At the MS2 level, 3R-niobium disulphide (R3m, no. 160) shows a density of states within about 0.2 eV of the Fermi energy of 0.916 states/eV per atom and an average Fermi velocity of 2.225 10⁵ m/s.

At the HISS level, PbSnS₂ (Amm2, no. 38) ((001) biaxial strain, ε = -1%) (remark: doubtful) shows a reciprocal of the direction-averaged inverse hole effective mass of 0.176 m_e.

According to hybrid DFT (HSE06), Mg₃ZnAl₂P₂N₈ (P1, no. 1) has an average electron effective mass of 0.38 m_e.

According to PET-OMat-S (machine-learned potential), Fe₃Co₂Pt₆Ni (Amm2, no. 38) (at a pressure of 3 GPa) has a V/N of 13.0 Å³/atom.

At the HSEsol level, WCr₁₀ (C2/m, no. 12) ((010) biaxial strain, ε = -0.5%) shows a calculated energy band gap of 0.00 eV.

At the AM05 level, MoAu₇ (P6̄m2, no. 187) (remark: doubtful: it includes the strain energy of another functional's geometry) shows a formation energy of 0.21 eV per atom.

According to DFT (PBEsol), Au4Hf2Se5S (Pm) has a formation energy of -0.55 eV per atom.

According to rev-vdW-DF2, Hf₂TeSH₂Br₂ (Pm, no. 6) has a calculated energy band gap of 1.47 eV.

According to DFT (LDA), Mg3CdPbSeTe4 (Cm) has a V/N of 34.0 Å³/atom.

According to optPBE-vdW, GaB₃P₂Sb₂ (Amm2, no. 38) has a density of states within about 0.2 eV of the Fermi energy of 0.129 states/eV per atom.

At the hybrid DFT (HSE06) level, wolframite-type scandium tantalate (+1.2% strain applied along the [010] axis) shows a calculated energy band gap of 5.77 eV.

According to B1WC, AlGeP (P3m1, no. 156) has a calculated direct gap Eg,dir of 1.828 eV and a median of the optical transition energies of 5.009 eV.

At the RPA@r2SCAN level, CuGa₃ (Cmmm, no. 65) (remark: doubtful: it includes the strain energy of another functional's geometry) shows a formation energy of 0.07 eV per atom.

According to DFT (r2SCAN), Hg4SnSe2Te3 (Imm2) has a calculated density of 8.947 g/cc, an average nearest-neighbor distance of 2.921 angstrom, a unit-cell parameter a of 4.257 angstrom, a cell length b of 5.913 angstrom, a lattice parameter c of 21.55 angstrom and a mean bond length between the Hg site and its 6 nearest neighbours of 3.019 angstrom.

At the DFT (PBEsol) level, CaPdP (P63/mmc) shows a V/N of 19.4 Å³/atom.

At the GFN1-xTB (tight binding) level, Sn6SiC (P3m1) shows a V/N of 26.4 Å³/atom.

At the DFT (r2SCAN) level, α-gallium(III) oxide (ε_biax = +2.4% in the (101̄0) plane, all other strains zero) (remark: doubtful) shows a reciprocal of the direction-averaged inverse hole effective mass of 1.300 m_e.

According to DFT (LDA), Fe₃Ni₅ (P4/mmm, no. 123) (at a pressure of 3 GPa) has a calculated energy band gap of 0.00 eV.

At the PET-OMat-S (machine-learned potential) level, Sr₂Rh₂Ni (Immm, no. 71) shows a lowest q = 0 optical phonon frequency ν_opt (minus sign if imaginary) of 70.38 cm-1.

At the r2SCAN+SOC level, Pd₄AuCuSn₂ (Pmmm, no. 47) shows a density of states within about 0.2 eV of the Fermi energy of 0.551 states/eV per atom.

At the GW (G0W0 from r2SCAN) level, ordered Cd₀.₃₇₅Hg₀.₆₂₅O (P1, no. 1) (at a pressure of 8 GPa) shows a calculated direct gap Eg,dir of 1.439 eV.

According to LAK, TaSTe (F-43m) has a formation energy of -0.71 eV per atom.

At the mBEEF level, Fr₃RbBrCl₃ (Amm2, no. 38) shows a calculated direct gap Eg,dir of 4.945 eV.

According to r2SCAN+D3(BJ), laitakarite (Bi₄Se₃) (ε_biax = +2% in the (101̄0) plane, all other strains zero) has a strain energy Es of 5.984 meV per atom and an avg. in-plane stress (+ = tension) of 1.463 GPa.